Simulation summary

At the RPBE//rev-vdW-DF2 level, COOH adsorbed on Ru(0001) precovered with 1.3 dmpd per nm² (1.59 nm² cell, dmpd: 2,4-dimethylpentadienyl) (remark: the same calculation in rev-vdW-DF2 missed its lab check on clean surfaces; the clean surface's cell may differ in width) shows a weakening of adsorption relative to the clean surface (positive if weaker) of -0.01 eV.